DFT results

formula, case, functional, remark, result
low quartz (O2Si), "pair made of a C substitutional on O and an interstitial H atom, charge state 0, C1 symmetry", HSE06 at r2SCAN's lattice, -, length of the defect's C-H bond 1.085 Å
pristine ruthenium (0001) substrate, "C atom (bonded to H and 2 C; one of 2 alike) of intact adsorbed PhSH, coverage 0.99 × 10¹⁴ cm⁻²", r2SCAN+rVV10, "at best metastable, as a reacted form is lower", C–H bond length 1.09 Å; shortest C–C bond 1.43 Å; longest C–C bond length 1.44 Å; z coordinate relative to the highest non-hydrogen atom of the slab without adsorbate 2.2 Å
bare Si(100) slab with p(2×2) dimer buckling, "C atom (bonded to 3 H and Si; one of 3 alike) of intact adsorbed SiMe3F, coverage 0.85 × 10¹⁴ cm⁻²", r2SCAN+rVV10, "at best metastable, as a reacted form is lower", C–H bond length 1.09 Å; C–Si bond length 1.84 Å; z coordinate relative to the highest non-hydrogen atom of the slab without adsorbate 3.3 Å
"Mo(110), with half a layer of O in threefold hollows (2×1)", "C atom (in C3H9Si; bonded to 3 H and Si; one of 3 alike) of reacted SiMe3Cl (split into C3H9Si (on O) and Cl (on Mo)), coverage 0.89 per nm²", r2SCAN+rVV10, other products may be lower, C–H bond length 1.09 Å; C–Si bond length 1.86 Å; z coordinate relative to the highest non-hydrogen atom of the slab without adsorbate 2.4 Å
pristine RuAl(110), "C atom (in C12H13Ru; bonded to H and 2 C, and to Ru of the surface; one of 2 alike) of reacted (benzene)(1,3-cyclohexadiene)ruthenium (split into C12H13Ru (on Al and Ru) and H (on Ru)), coverage 1.00 × 10¹⁴ cm⁻²", r2SCAN+rVV10, other products may be lower, C–H bond length 1.09 Å; shortest C–C bond 1.43 Å; longest C–C bond length 1.45 Å; adsorbate–surface C–Ru bond length 2.27 Å; z coordinate relative to the highest non-hydrogen atom of the slab without adsorbate 2.5 Å
amorphous Si3N4 with 4.3 NH2 and 4.3 NH per nm², "C atom (in C7H6O; bonded to H, O and C, and to N of the surface) of reacted benzaldehyde (inserted into a surface Si-N bond), coverage 0.86 per nm²", r2SCAN+rVV10, "one small patch, and a learned potential made the glass; the surface is metastable, as it has a lower form; other products may be lower", C–H bond length 1.10 Å; C–O bond length 1.41 Å; C–C bond length 1.51 Å; adsorbate–surface C–N bond length 1.47 Å; z coordinate relative to the highest non-hydrogen atom of the slab without adsorbate -0.7 Å
hydroxylated (-111) surface of monoclinic HfO2 with 2.3 terminal and 2.3 bridging OH groups per nm², "C atom (bonded to 3 H and Al) of intact adsorbed AlMe2(OiPr), coverage 0.76 × 10¹⁴ cm⁻²", r2SCAN+rVV10, -, C–H bond length 1.10 Å; C–Al bond length 2.01 Å; z coordinate relative to the highest non-hydrogen atom of the slab without adsorbate 2.6 Å
pristine AlN(10-10), "C atom (in C2H5O; bonded to 2 H, O and C) of reacted EtOH (split into C2H5O (on Al) and H (on N)), coverage 1.08 × 10¹⁴ cm⁻²", r2SCAN+rVV10, other products may be lower, C–H bond length 1.10 Å; C–O bond length 1.40 Å; C–C bond length 1.53 Å; z coordinate relative to the highest non-hydrogen atom of the slab without adsorbate 2.6 Å
"Al2O3 (amorphous, 7.2 surface OH per nm²)", "C atom (bonded to H, C and N; 1.0 Å above the adsorbate-free surface's top heavy atom) of intact adsorbed imidazole, coverage 0.90 × 10¹⁴ cm⁻²", r2SCAN+rVV10, "one small patch, and a learned potential made the glass; the surface is metastable, as it has a lower form", C–H bond length 1.08 Å; C–C bond length 1.36 Å; C–N bond length 1.38 Å
hydroxylated monoclinic ZrO2(-111) surface (4.5 bridging OH/nm²), "C atom (bonded to 3 H and Si; one of 3 alike) of intact adsorbed SiMe3(NMe2), coverage 0.75 × 10¹⁴ cm⁻²", r2SCAN+rVV10, a bond of the surface opens, C–H bond length 1.09 Å; C–Si bond length 1.87 Å; z coordinate relative to the highest non-hydrogen atom of the slab without adsorbate 2.1 Å
pristine TiN(100), "C atom (bonded to 3 H and C; 4.3 Å above the adsorbate-free surface's top heavy atom) of intact adsorbed tBuCOOH, coverage 0.86 × 10¹⁴ cm⁻²", r2SCAN+rVV10, "at best metastable, as a reacted form is lower", C–H bond length 1.09 Å; C–C bond length 1.53 Å
amorphous InGaZnO4 with 6.9 OH per nm², "C atom (bonded to 3 H and C) of intact adsorbed EtSH, coverage 0.86 per nm²", r2SCAN+rVV10, "one small patch, and a learned potential made the glass; the surface is metastable, as it has a lower form", C–H bond length 1.09 Å; C–C bond length 1.52 Å; z coordinate relative to the highest non-hydrogen atom of the slab without adsorbate 1.7 Å
bare Pnma-NiSi(010) (shortest cell edge along b), "C atom (bonded to H and 2 C, and to Ni of the surface) of intact adsorbed hexafluoroacetylacetone (enol), coverage 0.89 × 10¹⁴ cm⁻²", r2SCAN+rVV10, "the thin slab distorts; the surface is metastable, as it has a lower form", C–H bond length 1.09 Å; shortest C–C bond 1.41 Å; longest C–C bond length 1.50 Å; adsorbate–surface C–Ni bond length 2.09 Å; z coordinate relative to the highest non-hydrogen atom of the slab without adsorbate 1.9 Å
"Ir(111), with a quarter layer of O in fcc hollows (2×2)", "C atom (bonded to H, 2 C and Co; one of 5 alike) of intact adsorbed CoCp(CO)2, coverage 0.98 per nm²", r2SCAN+rVV10, "partly dissociated, with a bond stretched by over 18%; at best metastable, as a reacted form is lower; a bond of the surface opens", C–H bond length 1.08 Å; C–C bond length 1.42 Å; C–Co bond length 2.11 Å; z coordinate relative to the highest non-hydrogen atom of the slab without adsorbate 2.4 Å
"clean, distorted cubic TaN(100) surface", "C atom (in CHO2; bonded to H and 2 O) of reacted HCOOH (split into CHO2 (on Ta) and H (on N)), coverage 0.65 × 10¹⁴ cm⁻²", r2SCAN+rVV10, "the thin slab distorts; the surface is metastable, as it has a lower form; other products may be lower", C–H bond length 1.10 Å; C–O bond length 1.26 Å; z coordinate relative to the highest non-hydrogen atom of the slab without adsorbate 2.1 Å
hydroxylated w-ZnO(0001) with a bridging OH coverage of 5.6 nm⁻², "C atom (in CH3O3S; bonded to 3 H and S) of the adsorbed product of the step OH* + MeSO3H → O3SMe* + H2O, coverage 0.92 × 10¹⁴ cm⁻²", r2SCAN+rVV10, the slab has an unscreened polarization field; the product may have lower forms, C–H bond length 1.09 Å; C–S bond length 1.76 Å; z coordinate relative to the highest non-hydrogen atom of the slab without adsorbate 2.9 Å